compound  symmetry  case  theory  remark  result  observed
ordered Hf<sub>0.5</sub>Ti<sub>0.5</sub>Si<sub>2</sub>  Amm2  -  SevenNet-l3i5 (machine-learned potential)  -  G<sub>H</sub> 75.64 GPa; Hill Young's modulus E<sub>H</sub> 194.0 GPa  -
V<sub>3</sub>Co<sub>2</sub>NiSi<sub>3</sub>  P3m1  palladium dopant on a nickel site, 1-in-4 replacement  r²SCAN  doubtful: it includes the strain energy of another functional's geometry  substitution energy E<sub>sub</sub> 0.67 eV  -
zinc-blende BP  F-43m  (110) surface, 6.4 Å film  HSE06@PBE  -  CBM depth below vacuum 4.78 eV  -
ordered Ga<sub>0.5</sub>Al<sub>0.5</sub>P<sub>0.5</sub>Sb<sub>0.5</sub>(11-20) surface  P3m1  8.2-Å-thick slab  r²SCAN  -  ionization potential 5.28 eV  -
NiH (nickel monohydride)  Fm-3m  (001) face, 7.3-Å-thick slab  LDA  -  work function φ 5.24 eV  -
SnPt<sub>3</sub>S<sub>8</sub>  P-3m1  -  PET-OMat-S+D3(BJ) (machine-learned potential)  -  lowest optical phonon frequency at Γ (imaginary shown as negative) 98.58 1/cm  -
ordered Mg<sub>0.5</sub>Zn<sub>0.5</sub>Cl<sub>2</sub>  P2/m  2D sheet, 1-layer-thick film  PBEsol+D3(BJ)  doubtful  directional harmonic mean hole mass ⟨1/m<sub>h</sub>*⟩⁻¹ 1.127 m₀  -
Sb<sub>2</sub>Se<sub>2</sub>Te  R-3m  2D sheet, 1-layer-thick film  PET-OMat-S+D3(BJ) (machine-learned potential)  -  cleavage energy E<sub>cl</sub> 0.38 J/m^2  -
Pb2SSe  R-3m  -  GGA-PBEsol  doubtful: it includes the strain energy of another functional's geometry  E<sub>f</sub> -0.55 eV atom⁻¹  -
Sr7CaIn2Bi2  Fmm2  -  GGA-PBE  -  E<sub>f</sub> -0.50 eV atom⁻¹  -
TaW<sub>2</sub>MoS<sub>8</sub>  Pmm2  arsenic dopant on a sulfur site (next to 2 Ta and 1 W), 1-in-16 replacement  GGA-PBE  -  mean density of states in a window of roughly ±0.4 eV centred on E<sub>F</sub> 0.267 states/eV per atom  -
CrN  I4/mmm  neutral N vacancy, 32-atom cell  LAK  doubtful  mean density of states in a window of roughly ±0.4 eV centred on E<sub>F</sub> 0.116 states/eV per atom; spin polarisation in the vicinity of the Fermi level -4.64 %  -
CoCu<sub>3</sub>Sn<sub>4</sub>  P-3m1  -  SevenNet-l3i5 (machine-learned potential)  -  G<sub>H</sub> 16.93 GPa; Hill Young's modulus E<sub>H</sub> 47.82 GPa; C<sub>11</sub> 105.2 GPa; C<sub>12</sub> 94.44 GPa; C<sub>13</sub> 71.51 GPa; C<sub>33</sub> 134.1 GPa  -
CaMn<sub>2</sub>Pb<sub>2</sub>(100) surface  I4/mmm  4.5-Å-thick slab  GGA-PBE  not the ground state  mean density of states in a window of roughly ±0.2 eV centred on E<sub>F</sub> 0.736 states/eV per atom; spin polarisation in the vicinity of the Fermi level -0.69 %; maximum local spin moment 3.916 μ_B  -
CdI2-type palladium ditelluride(10-10) surface  -  17.7-Å-thick slab  GGA-PBE  -  surface energy 0.38 J/m^2  -
SrZrO<sub>3</sub> (strontium zirconium trioxide)  P4/mbm  -  rigid-ion Morse (force field)  -  G<sub>H</sub> 98.90 GPa; Hill Young's modulus E<sub>H</sub> 246.8 GPa; Hill-averaged Poisson ratio 0.248; speed of sound (longitudinal, polycrystalline) 7.436 km s⁻¹; speed of sound (shear waves, polycrystal) 4.306 km s⁻¹; Debye temperature Θ<sub>D</sub> from the average sound velocity 588.6 K  SrZrO3 (Pnma): Poisson's ratio = 0.25; SrZrO3 (perovskite, Pnma): Young's modulus = 169.5 GPa (ceramic, pressureless sintered, nanoindentation)